First-principles data

compound	symmetry	theory	remark	energy of mixing from Pb2O3 and Sn2O3 in the P21/c structure [meV/atom]
Sn7PbO12	P1	DFT-LDA	doubtful: it includes the strain energy of another functional's geometry	55.44